The recoil ejection of S from the surface of monolayer of MoS2, then modified (S replaced by 2 O: 2.9 per nm²) (kick along the outward normal to the S atom, which has 4 S-Mo bonds to the surface and lies 2.17 Å below the highest atom, 1.40 nm² cell at 0 K) was studied in r2SCAN, where its mean S-Mo bond length between it and the substrate before the kick equals 2.51 Å, its Bader charge on the kicked S atom before the kick equals -0.69 e and its mean Bader charge on the bonded Mo neighbors before the kick equals 1.42 e.